We ran rev-vdW-DF2 on Sn2Bi4TeSe (R3m) and found that its enthalpy of formation is -0.15 eV atom⁻¹.
We ran r2SCAN on BaRu2Ge2 (I4/mmm) and found that its enthalpy of formation is -0.51 eV atom⁻¹.
We ran r2SCAN on Ba2ZnAsN (P-1) and found that its enthalpy of formation is -0.87 eV atom⁻¹.
We ran r2SCAN+rVV10 on ThAlCN (P4/nmm) and found that its enthalpy of formation is -0.87 eV atom⁻¹.